Calculated properties

Crystal & Space group & System & Method & net spin moment [μB per atom] & experiment \\
\hline
hcp cobalt metal & P6$_{3}$/mmc & - & AM05 & 1.54 & saturation moment per atom = 1.72 μB (bulk) \\
Na4CuPdF8 & P-1 & -0.8% biaxial strain in the (100) plane & vdW-DF-cx & 0.07 & - \\
spinel cobalt rhodium oxide & - & +2% biaxial strain in the (001) plane, other dimensions held & PBEsol & 0.00 & - \\
orthorhombic TaVO$_{4}$ & Cmmm & on the lattice of TaNbO4 & r2SCAN & 0.33 & - \\
monoclinic CrMnB$_{8}$ & C2/m & - & r2SCAN+rVV10 & 0.07 & - \\
monoclinic AgVSi$_{2}$O$_{6}$ & C2/c & - & PBE+U & 0.20 & - \\
rhombohedral bismuth iron oxide & R3c & +2.25% biaxial strain in the (0001) plane, other dimensions held & HSE06 & 0.00 & BiFeO3 (perovskite): saturation moment per atom = 0.01 μB (in a saturating field, 5 K, weak ferromagnetism of canted antiferromagnet, epitaxial film, SQUID magnetometry) \\
hexagonal CoCu & P6$_{3}$/mmc & - & PBEsol & 0.83 & - \\